optB88-vdW//rev-vdW-DF2 predicts that the reaction Al(CH3)3Cl* + MoCl4* → Al(CH3)2Cl* + Mo(CH3)Cl4* on Mo(321) (remark: the same calculation in rev-vdW-DF2 missed its lab check; the barrier may be far too high, as the path may not begin at the reactant's lowest pose; only an estimate, as no saddle converged; further bonds break past the saddle) has an E_a relative to separately adsorbed reactants of 1.46 eV.
optB88-vdW//rev-vdW-DF2 predicts that the reaction of adsorbed SiCH3 with adsorbed H to form adsorbed CH4 and adsorbed Si on nickel (111) (remark: the same calculation in rev-vdW-DF2 missed its lab check) has an E_a relative to separately adsorbed reactants of 2.23 eV.
RPBE//rev-vdW-DF2 gives the IrSi(011) surface step from NH3* + I* to NH2* + HI* (terminating layer Si, crystal axes b < a < c) an E_a relative to separately adsorbed reactants of 1.71 eV.
rev-vdW-DF2 predicts that the reaction Mo(N(CH3)2)3(NH)* + H* → Mo(N(CH3)2)2(NH)* + HN(CH3)2* on Mo/N-terminated β-Mo2N(001) (remark: this method missed its lab check; the saddle is only one stage's, and another may be higher; DFT didn't follow the whole path) has an E_a relative to separately adsorbed reactants of 1.32 eV.
RPBE//rev-vdW-DF2 predicts that the reaction Ti(N(CH3)2)2Cl* + Al(CH3)3Cl* → Ti(N(CH3)2)2(CH3)Cl* + Al(CH3)2Cl* on Al-terminated Al3Ti(110) has an E_a relative to separately adsorbed reactants of 1.46 eV.
RPBE//rev-vdW-DF2 gives the reaction CH3C(CH)O* + O* → CH3C(C)O* + OH* on Cu(111) an E_a relative to separately adsorbed reactants of 1.27 eV.
rev-vdW-DF2 predicts that CH2C(CH2)CH2O* + O* -> CH2C(CH2)CHO* + OH* on Ru (10-11) (remark: this method missed its lab check) has an E_a relative to separately adsorbed reactants of 1.60 eV.
rev-vdW-DF2 gives the reaction CH2CHC* + O* → CH2CC* + OH* on Ir(211) (remark: this method missed its lab check) an E_a relative to separately adsorbed reactants of 1.74 eV.
optB88-vdW//rev-vdW-DF2 predicts that HI(ads) + O(ads) → OH(ads) + I(ads) on Si-terminated NbSi2(10-12) (remark: the same calculation in rev-vdW-DF2 missed its lab check; the surface itself rearranges) has an E_a relative to separately adsorbed reactants of 0.05 eV.
r2SCAN+rVV10//rev-vdW-DF2 gives CH(ad) + O(ad) → C(ad) + OH(ad) on (211)-oriented Rh (remark: the same calculation in rev-vdW-DF2 missed its lab check; the slab's lower magnetic state isn't used) an E_a relative to separately adsorbed reactants of 1.02 eV.
optB88-vdW//rev-vdW-DF2 gives the reaction TiI4* + Si* → TiI3* + SiI* on Si-terminated TiSi(210) (axes b < c < a) (remark: the same calculation in rev-vdW-DF2 missed its lab check) an E_a relative to separately adsorbed reactants of 0.22 eV.
rev-vdW-DF2 gives the reaction N2H4* + Cl* → NH2NH* + HCl* on N-terminated ε-TaN(10-11) (remark: this method missed its lab check; probably too high; only an estimate, as no saddle converged; a reactant or product has no intact minimum) an E_a relative to separately adsorbed reactants of 1.91 eV.